Simulation summary

| compound | symmetry | theory | lowest optical phonon at the zone centre (negative if imaginary) [cm⁻¹] |
|---|---|---|---|
| V6Ti2Zr | C2/m | PBEsol | 73.21 |